Simulation summary

When the Ga PKA in GaP (gallium phosphide) (F-43m) (PKA coordinated by 4 P, 144-atom supercell, 0 K, recoil direction [-1 0.15 0.55], 46° from the direction to a bonded neighbor, impact parameter 1.1 Å with the P atom 4.4 Å ahead, single trajectory, PKA energy 27.1 eV) is calculated with r²SCAN (remark: not checked against measurements), the maximum potential energy along the trajectory relative to the perfect crystal is 19.36 eV.
When the Si PKA in Si2N2O (disilicon dinitride oxide) (sinoite-type, a > b > c, 3 N + 1 O coordinated site, 200 atoms, T = 0 K, PKA direction [0.15 0.22 -1], 48° off the closest bond, passing 0.8 Å from the N atom 3.1 Å ahead, one run with a 61.6 eV recoil) is calculated with r2SCAN molecular dynamics, the potential energy relative to the perfect crystal at 413.06 fs is 21.95 eV and the potential energy relative to the perfect crystal at 620.26 fs is 13.17 eV.
We ran r2SCAN molecular dynamics on a recoiling Te atom in Sb2Te3 (tetradymite structure, bonded to 3 Sb, 140-atom cell at 0 K, at r2SCAN+rVV10's lattice, kicked about 3° off the line of one of its bonds, towards that neighbour, 3° from pointing at a bonded neighbour, 53° from the c axis, on a line that passes 0.2 Å from the Sb atom 3.0 Å ahead, one trajectory after a recoil of 35.7 eV) and found that its potential energy relative to the perfect crystal at 7.45 fs is 1.13 eV, its potential energy relative to the perfect crystal at 10.58 fs is 3.07 eV, its potential energy relative to the perfect crystal at 15.55 fs is 9.88 eV, its potential energy relative to the perfect crystal at 24.78 fs is 16.88 eV, its potential energy relative to the perfect crystal at 34.33 fs is 7.00 eV and its potential energy relative to the perfect crystal at 53.32 fs is 12.78 eV.
We ran r2SCAN molecular dynamics on the In PKA in ordered In0.5Ga0.5As (CuAu-ordered zinc blende, PKA bonded to 4 As, 144-atom supercell, 0 K, recoil along [0.59 -0.24 1], 47° from the nearest bond direction, impact parameter 1.1 Å to the As atom 4.7 Å ahead, single trajectory at E_PKA = 13.1 eV) and found that its potential energy relative to the perfect crystal at 76.1 fs is 7.27 eV, its potential energy relative to the perfect crystal at 111.08 fs is 7.94 eV, its potential energy relative to the perfect crystal at 169.88 fs is 9.78 eV, its potential energy relative to the perfect crystal at 252.38 fs is 9.08 eV, its potential energy relative to the perfect crystal at 376.92 fs is 7.75 eV and its potential energy relative to the perfect crystal at 556.92 fs is 8.12 eV.
We ran RPBE on r2SCAN geometries on the F PKA in AlF3 (aluminum fluoride) (α-AlF3, 2 Al neighbours, 176-atom supercell at 0 K, PKA ≈3° off a bond axis pointing away from that neighbour, 29° from the closest bond direction, 57° from c, impact parameter 0.8 Å with the F atom 5.0 Å ahead, single trajectory at E_PKA = 39.1 eV) (remark: not checked against measurements) and found that its maximum potential energy along the trajectory relative to the perfect crystal is 27.28 eV.
When the In PKA in InP (indium phosphide) (F-43m) (PKA coordinated by 4 P, 144-atom supercell, 0 K, recoil direction [-1 -0.72 0.65], 11° from the direction to a bonded neighbor, impact parameter 0.5 Å with the P atom 2.5 Å ahead, single trajectory, PKA energy 17.2 eV) is calculated with r²SCAN (remark: not checked against measurements), the maximum potential energy along the trajectory relative to the perfect crystal is 14.00 eV.
When the B PKA in BN (boron nitride) (hexagonal BN structure, bonded to 3 N, 192-atom cell at 0 K, at r2SCAN+rVV10's lattice, kicked about 3° off [-1010], 3° from pointing at a bonded neighbour, on a line that passes 0.1 Å from the N atom 1.4 Å ahead, one trajectory after a recoil of 39.1 eV) is calculated with HSE06 on r2SCAN geometries (remark: not checked against measurements), the maximum potential energy along the trajectory relative to the perfect crystal is 29.43 eV.
When the O PKA in InGaZnO4 (IGZO) (layered, Ga/Zn-ordered structure, axes b < a < c, bonded to 2 Ga and 2 Zn, 182-atom cell at 0 K, kicked about 3° off [010], 33° from pointing at a bonded neighbour, on a line that passes 0.2 Å from the O atom 3.3 Å ahead, one trajectory after a recoil of 17.2 eV) is calculated with r²SCAN (remark: not checked against measurements; may be off, as a trajectory didn't conserve energy well; may depend on the k-points and the cell's size), the maximum potential energy along the trajectory relative to the perfect crystal is 13.26 eV.
We ran HSE06 on r2SCAN geometries on the N PKA in GaN (gallium nitride) (P63mc) (wurtzite-type, 192-atom supercell at 0 K, one trajectory with recoil energy 29.7 eV, recoil atom 4-fold coordinated by Ga, moving toward one bonding partner ~3° off their bond axis, 3° from head-on with a bonding partner, polar angle 71° from c, Ga atom 1.9 Å along the launch line and 0.1 Å off it) (remark: not checked against measurements) and found that its maximum potential energy along the trajectory relative to the perfect crystal is 25.46 eV.
When the O PKA in HfO2 (hafnium oxide) (P2₁/c baddeleyite, a < b < c, β = 99°, CN = 3 (Hf), 192-atom box at 0 K, primary knock-on aimed ~3° off [-100], 59° from any bond direction, straight-line track 1.0 Å from the Hf atom lying 3.4 Å ahead, E_PKA = 42.8 eV, single trajectory) is calculated with PBEsol on r2SCAN geometries (remark: not checked against measurements; the pseudopotentials are a few % off in the closest collision), the maximum potential energy along the trajectory relative to the perfect crystal is 32.86 eV.
When a recoiling Se atom in WSe2 (2H polytype, bonded to 3 W, 150-atom cell at 0 K, at r2SCAN+rVV10's lattice, kicked along [0.7 0.3 -1 0.48], 31° from pointing at a bonded neighbour, on a line that passes 0.9 Å from the Se atom 4.6 Å ahead, one trajectory after a recoil of 67.5 eV) is calculated with RPBE on r2SCAN geometries (remark: not checked against measurements), the maximum potential energy along the trajectory relative to the perfect crystal is 49.62 eV.
When the Ga PKA in GaSb (gallium antimonide) (F-43m) (PKA coordinated by 4 Sb, 144-atom supercell, 0 K, recoil direction [-1 -0.72 0.65], 11° from the direction to a bonded neighbor, impact parameter 0.5 Å with the Sb atom 2.6 Å ahead, single trajectory, PKA energy 15.7 eV) is calculated with r2SCAN molecular dynamics (remark: the pseudopotentials are a few % off in the closest collision), the potential energy relative to the perfect crystal at 651.74 fs is 10.35 eV.
When a recoiling Al atom in AlSb (F-43m) (bonded to 4 Sb, 144-atom cell at 0 K, kicked along [-1 0.15 0.55], 46° from pointing at a bonded neighbour, on a line that passes 1.2 Å from the Sb atom 5.0 Å ahead, one trajectory after a recoil of 20.6 eV) is calculated with r²SCAN (remark: not checked against measurements), the maximum potential energy along the trajectory relative to the perfect crystal is 17.61 eV.
When the C PKA in SiC (silicon carbide) (P63mc) (4H stacking, struck atom on one of the non-equivalent sites with 4 Si first neighbours, 0 K cell of 192 atoms, knock-on direction [0.01 0.04 -0.05 1], tilted 69° from the vector to a bonded neighbour, Si atom 3.1 Å ahead along the recoil line and 0.1 Å off it, individual trajectory with 67.5 eV initial kinetic energy) is calculated with r2SCAN molecular dynamics, the potential energy relative to the perfect crystal at 24.01 fs is 37.67 eV, the potential energy relative to the perfect crystal at 35.81 fs is 35.95 eV, the potential energy relative to the perfect crystal at 53.39 fs is 51.29 eV, the potential energy relative to the perfect crystal at 80.73 fs is 47.75 eV, the potential energy relative to the perfect crystal at 121 fs is 32.89 eV and the potential energy relative to the perfect crystal at 181.81 fs is 29.47 eV.
When the Al PKA in AlN (aluminum nitride) (P63mc) (wurtzite, coordinated by 4 N, 192-atom supercell at 0 K, recoil direction about 3° from [10-10] and 59° from the direction to a bonded neighbor, impact parameter 0.5 Å with the N atom 3.6 Å ahead, single trajectory at a recoil energy of 97.2 eV) is calculated with PBEsol on r2SCAN geometries (remark: not checked against measurements), the maximum potential energy along the trajectory relative to the perfect crystal is 63.75 eV.
We ran r2SCAN molecular dynamics on a recoiling Al atom in AlAs (F-43m) (bonded to 4 As, 144-atom cell at 0 K, kicked along [0.34 0.92 -1], 49° from pointing at a bonded neighbour, on a line that passes 1.0 Å from the Al atom 3.9 Å ahead, one trajectory after a recoil of 9.95 eV) and found that its potential energy relative to the perfect crystal at 407.08 fs is 6.93 eV and its potential energy relative to the perfect crystal at 606.74 fs is 6.90 eV.